Compound; Method; Remark; Donor level (+1/0) above E_v [eV]; Donor level (+1/0) below E_c [eV]; ε(+1/0) vs. vacuum [eV]; Acceptor level (0/−1) above E_v [eV]; Acceptor level (0/−1) below E_c [eV]; ε(0/-1) vs. vacuum [eV]
O on Se's site beside a vacancy of Se across the layer in free-standing monolayer 2H-WSe2; dielectric-dependent range-separated hybrid r2SCAN; such values missed their lab check; -0.11; 2.69; -5.88; 1.97; 0.60; -3.79